Computed values

[r2SCAN+rVV10] Al2 Ga3 In1 Li2 Mg4 Te10 (space group #3): formation energy = -0.72 eV/atom
[r2SCAN+rVV10] K7 Sr2 Te3 (space group #164): formation energy = -0.89 eV/atom
[r2SCAN] Br2 Ni1 Te1 V1 (space group #164): formation energy = -0.85 eV/atom
[r2SCAN] Ir1 O12 Y6 (space group #148): formation energy = -3.26 eV/atom
[r2SCAN] Cr3 Te4 (space group #12): formation energy = -0.47 eV/atom
[r2SCAN] Zr2Co2GeTe (space group R3m): formation energy = -0.71 eV/atom
[r2SCAN] Co1 Ga1 Ir2 (space group #139), NSP calculation: formation energy = -0.08 eV/atom
[r2SCAN] Al5 Nb3 O12 (space group #165): formation energy = -2.95 eV/atom
[r2SCAN] Al6 Lu1 Sc1 (space group #225): formation energy = -0.46 eV/atom
[B3LYP] Al1 B1 Li2 Mg1 Te5 (space group #20): formation energy = -0.74 eV/atom
[r2SCAN+D4] LiSe (space group P63/mmc): formation energy = -0.99 eV/atom
[HSE06+D3] Cd2GeSiAs4 (space group I-4): formation energy = -0.12 eV/atom